DFT results

rev-vdW-DF2//r2SCAN+rVV10 predicts that the reaction Ru(tmm)(CO)3 → RuC7H6O3(CH3)* (in which the surface's Si-C bond parts, with what it took from the surface in brackets; Ru(tmm)(CO)3 = tricarbonyl(trimethylenemethane)ruthenium) on SiO2 (amorphous, Si-CH3 surface density 4.1/nm²) (1.45 nm² cell) (remark: r2SCAN+rVV10 missed its lab check on barriers; may include the release of crowding strain; one patch of a glass that a learned potential made; the saddle may be that of another motion; the slab may have a lower form) has a reaction barrier from the adsorbed state of 3.39 eV and an energy of the transition state with respect to the separated reactants of 2.91 eV.

RPBE//r2SCAN+rVV10 gives the reaction SiCl3* + H* → SiCl2* + HCl(g) (elimination from an adsorbed fragment; the group's Cl leaves with the other site's H, and its Si atom bonds to that site) at two bonded surface atoms (Si-SiCl3 and Si-H) on Si(110) slab with the remaining surface sites capped by H atoms (1.25 nm² cell) (remark: not checked against measurements) a reaction barrier of 2.80 eV and a reverse barrier from the adsorbed products of 0.80 eV.